According to r²SCAN, the (010) surface of CeRhZn2 (space group Cmcm) has a surface energy of 1.26 J/m².